DFT results

Ti in place of one Al atom 4.1 Å below the Al/Co-terminated CoAl(110) surface | rev-vdW-DF2 | Ti z-coordinate relative to the top atoms of the clean slab (positive towards vacuum) -4.09 Å | off-centre displacement of the titanium atom 0.03 Å | distance from the titanium atom to its nearest cobalt neighbor 2.43 Å | distance from the titanium atom to its nearest aluminum neighbor 2.84 Å | Ti Bader charge 1.20 e | maximum host-atom displacement 0.05 Å
bare W(110) versus amorphous SiO2 with 4.1 OH per nm², initial uptake of tricarbonyl(trimethylenemethane)ruthenium after the inhibitor butanal (100 Pa; a layer with a one-molecule gap in each cell wherever it stays), precursor at 10 Pa | transition-state theory on optB88-vdW//r2SCAN+rVV10 (no better than guessing on published processes) (remark: r2SCAN+rVV10 missed its lab check on sticking probabilities; first steps on ideal surfaces, not a film's selectivity; one patch of a glass that a learned potential made; the limits are for a further step that takes 1 s or no time; the reference surface relaxed to a lower form; the slab has a lower form; this approach missed its lab check on selectivity; uptake on W(110) is rough) | lower bound on log10 of the ratio of uptake rates, W(110) to SiO2, at 150 °C -5.7 | lower bound on log10 of the ratio of uptake rates, W(110) to SiO2, at 250 °C -4.6 | lower bound on log10 of the ratio of uptake rates, W(110) to SiO2, at 350 °C -3.5 | upper limit of the log10 uptake-rate ratio W(110)/SiO2 at 150 °C 0.0 | upper limit of the log10 uptake-rate ratio W(110)/SiO2 at 250 °C -2.3 | upper limit of the log10 uptake-rate ratio W(110)/SiO2 at 350 °C 0.4